Calculated properties

| Formula | Symmetry | Functional | Magnetization M [μB/atom] |
|---|---|---|---|
| Mn$_2$InGa | P4/mmm | AM05 | 1.3 |